SrPd5 in P6/mmm by RPBE (remark: +1.09 eV on another face) => difference in energy of adsorption (C minus O) at the GGA-RPBE level 1.765 eV